Computed values

Task: estimate the r2SCAN on r2SCAN+rVV10 geometries result for a Cl atom (bonded to Ta, and to Ru of the surface; one of 2 alike) of intact adsorbed TaCl5 on Ru(0001) with a quarter monolayer of atomic oxygen adsorbed at hcp hollows in a (2×2) arrangement (coverage 0.99 per nm²).
Answer: atoms-in-molecules (AIM) charge on Cl in the ground state -0.54 e, Cl Bader charge (core-hole state, incl. hole charge) 0.00 e and ΔN_Bader of the adsorbate (core-hole state minus ground state, overestimates charge transfer) 0.64

Q: What does r2SCAN on r2SCAN+rVV10 geometries give for a Cl atom (bonded to 3 Ir of the surface) of reacted BCl3 (split into BCl2 (on Ir) and Cl (on Ir)) on bare Ir(111) (coverage 0.98 per nm²) (remark: other products may be lower)?
A: The atoms-in-molecules (AIM) charge on Cl in the ground state is -0.36 e, the Cl Bader charge (core-hole state, incl. hole charge) is 0.01 e and the ΔN_Bader of the adsorbate (core-hole state minus ground state, overestimates charge transfer) is 0.67.

Q: What does r2SCAN on r2SCAN+rVV10 geometries give for a Cl atom (bonded to 3 W of the surface; one of 2 alike) of reacted BCl3 (split into BCl (on W) and 2 × Cl (on W)) on bare W(110) slab (coverage 0.88 per nm²) (remark: other products may be lower)?
A: The atoms-in-molecules (AIM) charge on Cl in the ground state is -0.61 e, the Cl Bader charge (core-hole state, incl. hole charge) is -0.11 e and the ΔN_Bader of the adsorbate (core-hole state minus ground state, overestimates charge transfer) is 0.56.

Q: What does r2SCAN on r2SCAN+rVV10 geometries give for a Cl atom (in ClHf; bonded to Hf) of the adsorbed product of the step O-H* + (O)2HfCl2* → (O)3HfCl* + HCl (earlier: HfCl4 binds at O-H and loses Cl as HCl, then the grafted group loses Cl as HCl to another O-H) on hydroxylated α-Al2O3(0001) surface with 15.3 bridging OH groups per nm² (coverage 0.73 per nm²) (remark: the product may have lower forms)?
A: The atoms-in-molecules (AIM) charge on Cl in the ground state is -0.71 e, the Cl Bader charge (core-hole state, incl. hole charge) is 0.08 e and the ΔN_Bader of the adsorbate (core-hole state minus ground state, overestimates charge transfer) is 0.27.

Task: estimate the r2SCAN on r2SCAN+rVV10 geometries result for a Cl atom (bonded to Al, and to Cu of the surface; one of 2 alike) of intact adsorbed AlCl3 on bare Cu(111) (coverage 1.14 per nm²).
Answer: atoms-in-molecules (AIM) charge on Cl in the ground state -0.74 e, Cl Bader charge (core-hole state, incl. hole charge) -0.08 e and ΔN_Bader of the adsorbate (core-hole state minus ground state, overestimates charge transfer) 0.60

Q: What does r2SCAN on r2SCAN+rVV10 geometries give for a Cl atom (in ClIn; bonded to In, and to Ru of the surface) of reacted InCl3 (split into ClIn (on Ru) and 2 × Cl (on Al and Ru)) on bare RuAl (110) substrate (coverage 1.00 per nm²) (remark: other products may be lower)?
A: The atoms-in-molecules (AIM) charge on Cl in the ground state is -0.57 e, the Cl Bader charge (core-hole state, incl. hole charge) is -0.03 e and the ΔN_Bader of the adsorbate (core-hole state minus ground state, overestimates charge transfer) is 0.65.

Task: estimate the r2SCAN on r2SCAN+rVV10 geometries result for a Cl atom (in Cl3H2HfO3Zr; bonded to Hf; accepting an H bond from O; one of 3 alike) of the adsorbed product of the step Zr-O-H* + HfCl4 → Zr-O-HfCl3* + HCl (earlier: ZrCl4 binds at O-H and loses Cl as HCl, then H2O replaces the grafted group's Cl with OH, releasing HCl (three times)) on α-cristobalite SiO2(101) with 4.9 single silanols per nm² (coverage 0.61 per nm²) (remark: the product may have lower forms).
Answer: atoms-in-molecules (AIM) charge on Cl in the ground state -0.67 e, Cl Bader charge (core-hole state, incl. hole charge) 0.07 e, ΔN_Bader of the adsorbate (core-hole state minus ground state, overestimates charge transfer) 0.08 and spread of initial-state Cl 2p3/2 binding-energy shifts over like sites (maximum minus minimum) 0.28 eV

Q: What does r2SCAN on r2SCAN+rVV10 geometries give for a Cl atom (in Cl4W; bonded to W, and to 2 Mo of the surface) of the adsorbed product of the step WCl5 → WCl4* + Cl* on bare Mo(110) slab (coverage 0.89 per nm²) (remark: the product may have lower forms)?
A: The atoms-in-molecules (AIM) charge on Cl in the ground state is -0.63 e, the Cl Bader charge (core-hole state, incl. hole charge) is -0.09 e and the ΔN_Bader of the adsorbate (core-hole state minus ground state, overestimates charge transfer) is 0.64.

Q: What does DFT-r2SCAN give for one Cl atom captured by the Al monovacancy in AlRh in Pm-3m, no. 221 (Cl next to 8 Rh and 6 Al)?
A: The q_Bader(Cl) is -0.54 e and the Cl Bader volume is 14.5 Å³.

Q: What does r2SCAN on r2SCAN+rVV10 geometries give for a Cl atom (bonded to Mo) of intact adsorbed MoOCl4 on bare NiAl (110) substrate (coverage 1.08 per nm²) (remark: may be in another magnetic state; at best metastable, as a reacted form is lower; a charge-transfer final state, so the main line may lie higher)?
A: The Cl Bader charge (core-hole state, incl. hole charge) is 0.02 e and the ΔN_Bader of the adsorbate (core-hole state minus ground state, overestimates charge transfer) is 0.86.

Task: estimate the r2SCAN on r2SCAN+rVV10 geometries result for a Cl atom (in Cl2HSi; bonded to Si; one of 2 alike) of the adsorbed product of the step Si-H* + SiHCl3 → Si-SiHCl2* + HCl on H-terminated Si(100)-(2×1) (one H per dimer atom) (coverage 0.85 per nm²) (remark: the product may have lower forms).
Answer: atoms-in-molecules (AIM) charge on Cl in the ground state -0.75 e, Cl Bader charge (core-hole state, incl. hole charge) 0.01 e and ΔN_Bader of the adsorbate (core-hole state minus ground state, overestimates charge transfer) 0.40

Q: What does r2SCAN on r2SCAN+rVV10 geometries give for a Cl atom (in Cl3Hf; bonded to Hf; one of 2 alike) of the adsorbed product of the step O-H* + HfCl4 → O-HfCl3* + HCl on hydroxylated m-HfO2(001) at a bridging OH coverage of 7.6 nm⁻² (coverage 0.95 per nm²) (remark: the product may have lower forms)?
A: The atoms-in-molecules (AIM) charge on Cl in the ground state is -0.66 e, the Cl Bader charge (core-hole state, incl. hole charge) is 0.08 e, the ΔN_Bader of the adsorbate (core-hole state minus ground state, overestimates charge transfer) is 0.20 and the spread of initial-state Cl 2p3/2 binding-energy shifts over like sites (maximum minus minimum) is 0.09 eV.